Calculated properties

## alpha-Al2O3 (R-3c), vacancy of Al, charge +3, spin 2, about C1 symmetry, nucleus: O with 4 Al at 1.87 to 1.99 Å, 2.31 Å from the atom with the most spin
HSE results
remark: a lower, rearranged state exists; the state is in doubt; the ground state is unsure
spin-up minus spin-down p occupation in the atom's PAW sphere: 0.119 electrons

## 3C-SiC (F-43m), N on C's site next to a vacancy of Si, 3C polytype, charge 0, spin 3/2, about C3v symmetry, nucleus: Si with 4 C at 1.84 to 1.90 Å, 1.84 Å from the atom with the most spin, mean of 6 alike
PBEsol on HSE06 geometries results
remark: a state with opposed spins is lower; not HSE06's ground state; the isotropic part lacks core polarization
²⁹Si Fermi contact term: 8.21 MHz
²⁹Si dipolar hyperfine coupling T (A∥ = a_iso + 2T): 0.09 MHz

## low-density amorphous InGaZnO4 (5.24 g/cm³), O atom (bonded to 2 Ga and 1 Zn at 1.84 to 1.98 Å), pristine structure from quench run 2
HSE06 on r²SCAN geometries results
remark: such values missed their lab check; a learned potential made the glass
nuclear quadrupole coupling constant C_Q of ¹⁷O: 5.92 MHz

## CH2CH* ⟶ CH2C* + H* at the Si-terminated (011) facet of RhSi (MnP structure type, lattice constants b < a < c)
RPBE//rev-vdW-DF2 results
remark: not checked against measurements
surface reaction energy ΔE, each adsorbate in its own cell: 0.73 eV

## the reaction MoHCp(CO)2* → MoH(CO)2* + (Cp)* on Mo(110)
optB88-vdW//rev-vdW-DF2 results
remark: this method puts whole depositions too far uphill
surface reaction energy ΔE, each adsorbate in its own cell: 0.32 eV

## decomposition of adsorbed CH3N(C)CH2CH2NCH to adsorbed CH3N(C)CH2CH2N and adsorbed CH on Al/Ni-terminated NiAl(110)
harmonic transition-state theory on RPBE//rev-vdW-DF2 results
log10 k_f(200 °C) in s⁻¹: 2.5
log10 k_f(300 °C) in s⁻¹: 4.4
log10 k_f(400 °C) in s⁻¹: 5.7
log10 of the site-normalized backward rate constant in s⁻¹ at unit coverages, 300 °C: 1.8

## Cl in place of C in a stack of (001) monoclinic HfO2 between (001) Ti3AlC electrodes, within the electrode, d = 0.8 Å from interface 1, site with 6 Ti bonds, 7.5×10¹³ cm^-2
LAK results
remark: one site in one model; the defect moves or rebonds away from this site; unstable Bader basins
atoms-in-molecules (AIM) net charge on the chlorine atom: -1.20 e

## gas-phase ion-pair formation e⁻ + ZrCp(NMe2) → Zr(NMe2)⁺ (rearranged) + Cp⁻ + e⁻
PBE0-D3(BJ)//ωB97X-D3(BJ) results
remark: not checked against measurements
0 K thermochemical threshold energy: 8.34 eV

## isolated neutral Sc–Ba atom pair, lowest-lying electronic state obtained
scalar-relativistic r²SCAN results
energy of the highest occupied orbital at an internuclear distance of 2 Å: -2.31 eV
energy of the highest occupied orbital at an internuclear distance of 2.2 Å: -2.40 eV
energy of the highest occupied orbital at an internuclear distance of 2.4 Å: -2.78 eV
energy of the highest occupied orbital at an internuclear distance of 2.6 Å: -2.70 eV

## Si–O bond cleavage in SiF3-OSiH3 (a cluster model of SiO2) by NH3 in aqueous solution, associative attack at 1 molar etchant, with 3 more water molecules included explicitly
DLPNO-CCSD(T)/CBS//B3LYP-D4 plus ωB97M-V/SMD solvation results
remark: this method missed its lab check
ΔG(separated reactants → reactant complex) at 25 °C: 35.0 kJ mol⁻¹
relative Gibbs energy of intermediate 1 (adduct, 25 °C, separated reactants = 0): 20.3 kJ mol⁻¹
free energy of the second transition state (formation of the Si–N bond) relative to the isolated reactants at 25 °C: 43.8 kJ mol⁻¹
relative free energy at 25 °C of the adduct formed as the second intermediate, with the sum of the isolated reactants set to zero: 0.0 kJ mol⁻¹
ΔG(TS3, 2 H transfers) vs. separated reactants at 25 °C: 33.4 kJ mol⁻¹
ΔG(separated reactants → adduct IM3) at 25 °C: 22.2 kJ mol⁻¹

## gaseous SbF2, name: antimony difluoride
ωB97M-V//ωB97X-D3(BJ) results
E(cation, optimized) − E(cation, neutral geometry): -0.12 eV
E(anion, optimized) − E(anion, neutral geometry): -0.14 eV

## isolated neutral Ar–I atom pair, state: lowest found, ratio: interaction energy / unscreened nuclear repulsion energy
scalar-relativistic r²SCAN results
remark: not checked against measurements
screening function at r = 3.25 Å: 2.65e-06
screening function at r = 3.5 Å: -4.14e-06

## TiBr2 (P-3m1)
rev-vdW-DF2 results
remark: not checked against measurements; has imaginary modes; open d shells are described poorly without a U
heat of formation at 298 K from solid titanium and Br2 gas at 1 bar, with harmonic phonons: -1.274 eV per atom

## a-Si3N4 surface bearing 4.3 NH2 groups and 4.3 NH groups per nm², inhibitor layer of benzoic acid (bound by PhCOOH + NH2* → C7H5O2* + NH3), simulation cell cross-section 1.16 nm²
optB88-vdW//r²SCAN+rVV10 results
remark: r2SCAN+rVV10 missed its lab check on layers' densities and losses; one patch of a glass that a learned potential made; the slab has a lower form
differential reaction energy per molecule between coverages of 0 and 0.9 nm⁻²: -1.02 eV
differential reaction energy per molecule between coverages of 0.9 and 1.7 nm⁻²: -0.91 eV
differential reaction energy per molecule between coverages of 1.7 and 2.6 nm⁻²: -0.94 eV
differential reaction energy per molecule between coverages of 2.6 and 3.4 nm⁻²: -1.03 eV
differential reaction energy per molecule between coverages of 3.4 and 4.3 nm⁻²: -0.78 eV

## N-decorated O vacancy near the interface of amorphous SiO2 on amorphous InGaZnO4 (interface model 2), a-InGaZnO4 side of interface 1, d = 1.2 Å
r²SCAN results
remark: one site in one model; a metastable level in HSE06; the glass itself may hold the carrier; the same calculation in HSE06 missed its lab check
(+2/+1) charge transition level above the VBM of amorphous InGaZnO4: 0.16 eV

## Si(100)-(2×1) with two H atoms per dimer, one at each end, reacted MoO2Cl2 (split into Cl2HMoO (with H from the slab, on Si) and O (on Si)), at a coverage of 0.85/nm²
r²SCAN on r²SCAN+rVV10 geometries results
remark: other products may be lower
vacuum-level shift upon adsorption (vs. the adsorbate-free surface): 0.27 eV

## gaseous HfCp2(OMe), name: bis(cyclopentadienyl)(methoxo)hafnium
ωB97M-V without VV10//ωB97X-D3(BJ) results
remark: not checked against measurements
mean static electronic polarisability: 23.7 Å3

## atomic Cl adsorbed on Si-terminated C54-TiSi2(111) precovered with 3.7 N(CH3)2 per nm², cell cross-section 1.36 nm^2
rev-vdW-DF2 results
remark: this method missed its lab check on clean surfaces
energy of adsorption (negative = exothermic): -3.39 eV
change in E_ads with respect to the pristine surface (positive = less strongly bound): -0.09 eV

## SiMe4 adsorbed on hydroxylated anatase TiO2(001), with 4.7 terminal OH per nm², coverage 0.78 per nm², intact
RPBE-D3//r²SCAN+rVV10 results
remark: not checked against measurements; the real surface's reconstruction is left out
adsorption energy, defined as E(adsorbate/surface) − E(surface) − E(free adsorbate): -0.55 eV

## α-cristobalite SiO2(101) with 4.9 single silanols per nm², surface O atom (bonded to Si, and to Hf of the adsorbate; 0.3 Å below the adsorbate-free surface's top heavy atom) beside the adsorbed product of the step O-HfBr3* + H2S → O-HfBr2(SH)* + HBr (earlier: HfBr4 binds at O-H and loses Br as HBr), coverage 0.61 per nm²
PBEsol ΔSCF on r²SCAN+rVV10 geometries results
remark: its lab check passed, but had no case like this; the product may have lower forms
O 1s XPS peak position on a binding-energy scale zeroed at the adsorbate-free surface's vacuum level and calibrated with one measured line: 537.16 eV
oxygen 1s core-electron binding energy shift (ΔCEBE) from the same level in the substrate: -0.79 eV

## gaseous Si(O)Me2, name: dimethyloxosilicon
binary-encounter-Bethe (BEB) theory on Hartree-Fock orbitals with an ωB97M-V threshold results
remark: not checked against measurements
peak value of the total electron ionisation cross-section Q_ion: 9.98 Å²
peak position of the electron-impact ionization cross section: 78 eV

## one added water molecule (whole or as two hydroxyls) in amorphous In-Zn oxide (In:Zn = 1:1), at a site beside a void where it rests at charge 0 as two hydroxyls, with O bonded to Zn at 1.98 Å, Zn at 2.08 Å, In at 2.32 Å, and O bonded to Zn at 2.03 Å, Zn at 2.03 Å, In at 2.24 Å, Fermi level at the conduction band minimum, against water vapour
HSE06 (relaxed in HSE06) results
remark: a learned potential made the glass; not checked against measurements, and a related check on crystals missed; without dispersion; one site in one model; includes a lasting rearrangement of the glass
defect formation energy, q = 0: -1.48 eV

## cubic diamond (C), V_C-V_C pair, charge 0, spin 1, about C2 symmetry, nucleus: C with 4 C at 1.54 to 1.57 Å, 3.86 Å from the atom with the most spin, mean of 2 alike
PBEsol on HSE06 geometries results
remark: the ground state is unsure; may be spin-contaminated
isotropic HFCC for ¹³C: 7.33 MHz
dipolar part of the ¹³C hyperfine interaction, (A∥ − A_iso)/2: 0.98 MHz
spin-up minus spin-down electron count in the atom's Voronoi cell: 0.015 electrons

## dissociative electron capture by InCl2(NH2) in the gas phase giving InCl2 + NH2⁻
r²SCAN-D4//ωB97X-D3(BJ) results
remark: not checked against measurements
0 K thermochemical threshold energy: 2.15 eV